First-principles data

r2SCAN meta-GGA gives interstitial F in amorphous In-Zn oxide (In:Zn = 1:3) (at a site where it rests at charge -1 as a fluoride ion, with F bonded to Zn at 1.96 Å, Zn at 2.31 Å, Fermi level at the conduction band minimum, against ½F2) (remark: a learned potential made the glass; not checked against measurements; one site in one model) a formation energy of the defect in the -1 charge state of -2.45 eV. DD-PBE0 predicts that oxygen vacancy (V_O) in a-In2O3 (180-atom supercell, sample 3) (remark: a learned potential made the glass; not checked against measurements) has a migration energy for long-range transport measured from the global-minimum site, charge state +2 of 1.15 eV. r2SCAN-D4/SMD//B3LYP-D4 gives the hydrolysis of the Ge–H bond in the germanium cluster model GeH(GeH3)2–H in aqueous solution (1 further explicit water, in pure water, direct path with no adduct) (remark: this method missed its lab check) a reactant-complex free energy at 25 °C, referenced to the free reactants of 17.9 kJ/mol, a relative Gibbs free energy of the TS for Ge–O formation, Ge–H cleavage and H transfer at 25 °C (separated reactants = 0) of 202.0 kJ/mol and a ΔG_PC relative to isolated reactants (T = 25 °C) of 19.8 kJ/mol. RPBE//rev-vdW-DF2 predicts that the reaction 1/2 [RhCl(CO)2]2(g) + 2 AlI3(g) → RhAl(s) + AlClI2(g) + 2 CO(g) + 2 I2(g) (remark: this method missed its lab check, putting depositions too far uphill) has an electronic energy of reaction of 2.30 eV, a ΔG at 200 °C with each gas at 1 bar of 0.64 eV, a ΔG at 300 °C with each gas at 1 bar of 0.32 eV and a ΔG at 400 °C with each gas at 1 bar of 0.01 eV. DD-PBE0 on HSE06 geometries gives a gallium vacancy (VGa) in InGaZnO4 (IGZO) (P2/m) (Ga and Zn ordered in rows, charge -2, spin 1/2, about Cs symmetry, nucleus: O with 3 In at 2.09 to 2.10 Å, 3.22 Å from the atom with the most spin) (remark: this charge is never the stable one; a lower, rearranged state exists; the state is in doubt) a ¹⁷O Fermi contact term of -4.93 MHz, a ¹⁷O anisotropic HFCC A_aniso (A∥ = A_iso + 2A_aniso) of -3.44 MHz, an oxygen-17 quadrupole coupling constant (QCC) of 3.43 MHz and a ∫(ρ↑ − ρ↓) dV over the atom's Voronoi cell of 0.018 electrons. PBEsol ΔSCF on r2SCAN+rVV10 geometries gives a C atom (in C3H8ClOSi; bonded to 3 H and C) of the adsorbed product of the step O-Si(nPr)Cl2* + H2O → O-Si(nPr)Cl(OH)* + HCl (earlier: Si(nPr)Cl3 binds at O-H and loses Cl as HCl) on α-cristobalite SiO2(101) with 4.9 single silanols per nm² (coverage 0.61 per nm²) (remark: its lab check passed, but had no case like this; the product may have lower forms) a C 1s binding energy (referenced to the vacuum level of the adsorbate-free surface, calibrated to one measured line) of 289.92 eV. HSE06 hybrid DFT predicts that an aluminum–hydrogen defect pair (Al_{Si}–H_{i}) in beta-silicon nitride (charge -1, spin 1/2, about Cs symmetry, nucleus: N with 3 Si at 1.73 to 1.75 Å, 2.46 Å from the atom with the most spin) (remark: this charge is never the stable one) has a smallest-magnitude principal value of the ¹⁴N hyperfine tensor of 2.00 MHz, an intermediate-magnitude principal value of the ¹⁴N hyperfine tensor of 2.02 MHz, a largest-magnitude principal value of the ¹⁴N hyperfine tensor of 9.63 MHz and a core spin-polarisation contribution to the ¹⁴N Fermi contact term of -2.31 MHz. r2SCAN meta-GGA gives an H-occupied O vacancy in amorphous In-Ga oxide with In:Ga = 1:1 (charge: +1, H–In bond: 1.85 Å, H–Ga bond: 2.07 Å, nearest O to H: 2.63 Å) (remark: a learned potential made the glass; this method's wavenumbers just missed their lab check) a largest harmonic wavenumber of the hydrogen vibrations of 1328 cm-1 and a net charge on H by Bader partitioning of -0.46 e.